Simulation summary

We ran TASK on Al6MoO12 in R-3 and found that its calculated lowest direct band-gap energy E_dir is 3.329 eV. We ran r2SCAN meta-GGA on TiWPd2Si2 in P21/m and found that its average Pd-site bond length (4 nearest neighbors) is 2.424 angstrom.